First-principles data

- IrPt8 (space group I4/mmm), (001) surface, 7.8 Å film: optPBE-vdW work function 5.8 eV
- Cl₂Cs₂F₄Rh (space group I4/mmm), (100) surface plane, d_slab = 3.5 Å: r2SCAN+D3(BJ)-ATM ionization energy 6.4 eV
- CaYRhGa (space group Amm2): DFT-PBEsol density of states within about 0.4 eV of the Fermi level 0.682 states/eV per atom
- La₃NiPt₂Sn₃, (101̄0)-cut slab, ~13 Å thick, indexed on the ordered crystal's axes, outermost La replaced by Lu: DFT-r2SCAN density of states within about 0.2 eV of the Fermi level 0.503 states/eV per atom
- InBP2 (space group R3m), (11-20) surface, 5.4 Å film: DFT-PBEsol work function 4.9 eV
- AuIn₅Sc (space group P4/mmm): DFT-PBEsol density of states within about 0.4 eV of the Fermi level 0.452 states/eV per atom
- BiLa₆Sb₃Te₂ (space group P1̄), neutral vacancy on the La sublattice (next to 3 Sb and 3 Te), 36-atom supercell: DFT-r2SCAN mean outward shift of the defect site's first shell of neighbours 0.039 Å, largest shift of a host atom 0.060 Å
- AlCu₁₁ (space group P6̄2m), (101̄0) surface plane, d_slab = 7.6 Å: DFT-PBEsol calculated band gap 0.0 eV
- AlLa₂Pd₆ (space group R3̄m), (101̄1) surface plane, d_slab = 9.6 Å: DFT-HSE06 work function 3.7 eV
- HfNiRhSn (space group F4̄3m), (110) surface plane, d_slab = 4.5 Å: r2SCAN+rVV10 density of states within about 0.2 eV of the Fermi level 0.866 states/eV per atom
- Co₂Fe (space group C2/m): PBEsol+SOC calculated band gap 0.0 eV
- Cu₄NiPd₇Sn₄ (space group P4̄3m): SCAN+rVV10 density of states within about 0.4 eV of the Fermi level 0.417 states/eV per atom